| compound | symmetry | theory | remark | net spin moment [μB per atom] |
|---|---|---|---|---|
| Os3WB6 | P-6m2 | r²SCAN | - | 0.00 |
| L12 zirconium trialuminide | - | r²SCAN | - | 0.00 |
| Pt2GaGeSe8 | C2/m | r²SCAN+D4 | the magnetic order is undecided | 0.06 |
| calcite-type iron borate | R-3c | r²SCAN+U | - | 0.00 |
| Ca3Pt2 | R-3 | r²SCAN | - | 0.00 |
| Au2Ti3C2 | P6_3mc | r²SCAN | - | 0.00 |
| AlZnCuS3 | C222_1 | r²SCAN | - | 0.00 |
| RhNiW2B2 | Pmn2_1 | r²SCAN | - | 0.00 |
| Zn15SrS16 | Pmn2_1 | r²SCANh | - | 0.00 |
| Ta3S | P4/nmm | r²SCAN+rVV10 | - | 0.00 |
| Lu7YInAl7O24 | P-1 | PBE0 | - | 0.00 |
| Al2ZnP4H4 | I-4 | HSEsol | - | 0.00 |